{"compound": "Ti₆NiPd", "space_group": "Pm3̄, #200", "system": "neutral Ni monovacancy, Ni-rich limit", "method": "PBEsol", "defect formation energy [eV]": 3.43}
{"compound": "VSbO₅", "space_group": "P4₁2₁2, #92", "system": "neutral O monovacancy, O-rich limit", "method": "r2SCAN", "defect formation energy [eV]": 2.76}
{"compound": "silver indium diselenide", "space_group": "R3̄m, #166", "system": "neutral In monovacancy, In-rich limit", "method": "r2SCAN+rVV10", "defect formation energy [eV]": 2.77}
{"compound": "NaCa₁₂Sn₄SbTe₁₈", "space_group": "Cm, #8", "system": "neutral Ca monovacancy, Ca-rich limit", "method": "r2SCAN", "defect formation energy [eV]": 3.84}
{"compound": "CsGaH₃", "space_group": "P1̄, #2", "system": "neutral Ga monovacancy, Ga-rich limit", "method": "r2SCAN", "defect formation energy [eV]": 1.87}
{"compound": "MgZr₂N", "space_group": "P6₃/mmc, #194", "system": "neutral N monovacancy, N-rich limit", "method": "r2SCAN", "defect formation energy [eV]": 4.40}
{"compound": "Tl₅Ir₃O₁₄", "space_group": "R3̄m, #166", "system": "neutral O monovacancy, O-rich limit", "method": "r2SCAN", "defect formation energy [eV]": 1.34}
{"compound": "LTT Nd₂NiO₄", "system": "neutral Ni monovacancy, Ni-rich limit", "method": "r2SCAN+U", "defect formation energy [eV]": 2.67}
{"compound": "Sc₂Zr₃N₆", "space_group": "C2/m, #12", "system": "neutral N monovacancy, N-rich limit", "method": "r2SCAN", "defect formation energy [eV]": 2.88}
{"compound": "KLa₂AsSe₂", "space_group": "P3̄m1, #164", "system": "neutral Se monovacancy, Se-rich limit", "method": "r2SCAN+rVV10", "defect formation energy [eV]": 4.45}
{"compound": "LiSi6N4", "space_group": "P1", "system": "neutral N vacancy, N-rich", "method": "r2SCAN", "defect formation energy [eV]": 4.14}
{"compound": "Na₈La₁₀N₂S₁₇", "space_group": "Cm, #8", "system": "neutral La monovacancy, La-rich limit", "method": "r2SCAN", "defect formation energy [eV]": 5.92}
{"compound": "Nd₃MnSi₅", "space_group": "P6̄2m, #189", "system": "neutral Mn monovacancy, Mn-rich limit", "method": "r2SCAN", "defect formation energy [eV]": 0.61}
{"compound": "MnCoRhSb", "space_group": "F4̄3m, #216", "system": "neutral Co monovacancy, Co-rich limit", "method": "r2SCAN", "defect formation energy [eV]": -0.33}
{"compound": "Ba2PdO3", "space_group": "Immm", "system": "neutral Ba vacancy, Ba-rich", "method": "r2SCAN+rVV10", "defect formation energy [eV]": 6.83}
{"compound": "MnV₂O₃", "space_group": "C2/m, #12", "system": "neutral Mn monovacancy, Mn-rich limit", "method": "r2SCAN", "defect formation energy [eV]": -0.08}
{"compound": "Mg₂Cd₃TeS₄", "space_group": "I4̄m2, #119", "system": "neutral Cd monovacancy, Cd-rich limit", "method": "r2SCAN+rVV10", "defect formation energy [eV]": 2.62}
{"compound": "PbSc₂Se₄", "space_group": "Pnma, #62", "system": "neutral Se monovacancy, Se-rich limit", "method": "r2SCAN+rVV10", "defect formation energy [eV]": 3.57}
{"compound": "Ni₅PdAl₂", "space_group": "P4/mmm, #123", "system": "neutral Al monovacancy, Al-rich limit", "method": "r2SCAN", "defect formation energy [eV]": 3.15}
{"compound": "fergusonite yttrium orthoniobate", "space_group": "C2/c, #15", "system": "neutral O monovacancy, O-rich limit", "method": "r2SCAN", "defect formation energy [eV]": 6.11}
{"compound": "La₂MgSnO₆", "space_group": "P2₁/c, #14", "system": "neutral O monovacancy, O-rich limit", "method": "r2SCAN+rVV10", "defect formation energy [eV]": 5.20}
{"compound": "aluminium arsenate", "space_group": "P2₁/c, #14", "system": "neutral O monovacancy, O-rich limit", "method": "r2SCAN", "defect formation energy [eV]": 2.87}
{"compound": "KSrIrTaO₆", "space_group": "F4̄3m, #216", "system": "neutral O monovacancy, O-rich limit", "method": "r2SCAN", "defect formation energy [eV]": 4.06}
{"compound": "SrO₃", "space_group": "Aea2, #41", "system": "neutral Sr monovacancy, Sr-rich limit", "method": "r2SCAN", "defect formation energy [eV]": 7.88}
{"compound": "NaBa7Bi3Se3", "space_group": "R3", "system": "neutral Se vacancy, Se-rich", "method": "r2SCAN", "defect formation energy [eV]": 4.88}
{"compound": "Ta₄PtZn₂", "space_group": "I4/mmm, #139", "system": "neutral Zn monovacancy, Zn-rich limit", "method": "r2SCAN", "defect formation energy [eV]": 2.37}
{"compound": "Li₂Sr₂Mg₂SiTe₃", "space_group": "P3̄m1, #164", "system": "neutral Te monovacancy, Te-rich limit", "method": "r2SCAN", "defect formation energy [eV]": 4.35}
{"compound": "samarium digermanate", "space_group": "P4₁2₁2, #92", "system": "neutral O monovacancy, O-rich limit", "method": "r2SCAN", "defect formation energy [eV]": 3.91}
{"compound": "OsAsSe", "space_group": "P2₁/c, #14", "system": "neutral As monovacancy, As-rich limit", "method": "r2SCAN+rVV10", "defect formation energy [eV]": 4.08}
{"compound": "LuY2CuO6", "space_group": "P-1", "system": "neutral O vacancy, O-rich", "method": "r2SCAN", "defect formation energy [eV]": 2.24}
{"compound": "Sc₆Cu₁₇Al₇", "space_group": "Fm3̄m, #225", "system": "neutral Cu monovacancy, Cu-rich limit", "method": "r2SCAN", "defect formation energy [eV]": -0.30}
{"compound": "HfTaC₂", "space_group": "P6₃/mmc, #194", "system": "neutral C monovacancy, C-rich limit", "method": "r2SCAN", "defect formation energy [eV]": 0.53}